Simulation summary

W2KrS4 in No. 187
functional: r2SCAN+rVV10
splitting between the top two valence bands at the VBM: 1.09 eV
minimum CB to CB+1 separation ΔE_min around the CBM: 0.17 eV
minimum direct VB1–VB2 splitting near the VBM: 0.75 eV

defect chalcopyrite CdGa2Se4
functional: HSE06
computed minimum vertical gap between the valence and conduction bands: 2.44 eV
experiment: smallest direct gap = 2.32 eV (thiogallate, 300 K, allowed transition, optical)

Bi2InS4Cl in C2/m, temperature: 300
functional: Boltzmann equation in PET-MAD, on a structure that the potential relaxed and DFT didn't
MFP below which phonons contribute 50% of κ_lat at 300 K (ML potential, BTE): 4.9 nm

LuMgF5 in Pmma
functional: r2SCAN
atomic volume: 13.8 Å3/atom

KCaI2Br in No. 63
functional: r2SCAN+rVV10
average effective mass of the heavier carrier: 1.52 mₑ
⟨m*⟩(heavier carrier)/⟨m*⟩(lighter carrier): 2.35

LiHgCO3 in No. 2
functional: HSE06
heat of formation: -1.41 eV atom⁻¹

K5H(CN2)2 in No. 130
functional: r2SCAN
magnetic moment per atom: 0.00 μB/atom

KBC4N4 in No. 88
functional: r2SCAN+rVV10
heat of formation: -0.03 eV atom⁻¹

ThCr2Si2-type ScCo2Si2
functional: PBEsol
phonon contribution to the resistivity at T = 300 K along the best-conducting axis: 10.56 μΩ-cm
resistivity anisotropy ρ_max/ρ_min: 2.14
resistivity of a square wire of width 8 nm at 300 K: 20.1 μΩ-cm

HfS3 in P21/m
functional: r2SCAN+D4
magnetic moment per atom: 0.00 μB/atom

Nb2CSb2 in No. 166
functional: vdW-DF-cx
heat of formation: -0.40 eV atom⁻¹

HP-RbB3O5, temperature: 300
functional: r2SCAN
phonon thermal conductivity κph in the direction where it is highest, from the Boltzmann equation with r2SCAN at 300 K: 4.11 W m⁻¹ K⁻¹
average LTC at 300 K excluding isotope scattering, from r2SCAN Boltzmann transport calculations: 3.05 W m⁻¹ K⁻¹
4ph scattering rate Γ_4ph normalised by the total rate for heat-carrying modes at 300 K (BTE with r2SCAN force constants): 9 %
mean free path above which phonons carry half of the heat at 300 K (Boltzmann transport, r²SCAN): 4.1 nm